Calculated properties

Calculations on La₅Mg₂Ru₃ (space group #199) with r2SCAN yield a 5d orbital population per La atom (occupied states) of 2.3, a band center ε_5d − EF of occupied La states of -1.76 eV, a 4f orbital population per La atom (occupied states) of 0.2, a band center ε_4f − EF of occupied La states of -1.39 eV, a 4d orbital population per Ru atom (occupied states) of 7.6 and a band center ε_4d − EF of occupied Ru states of -1.73 eV.

With r2SCAN, we obtain for BaGaTeO₆ (space group #163) a 5p orbital population per Ba atom (occupied states) of 5.9, a band center ε_5p − EF of occupied Ba states of -9.91 eV, a 4s orbital population per Ga atom (occupied states) of 0.5, a band center ε_4s − EF of occupied Ga states of -5.52 eV, a 4p orbital population per Ga atom (occupied states) of 0.7 and a band center ε_4p − EF of occupied Ga states of -3.43 eV.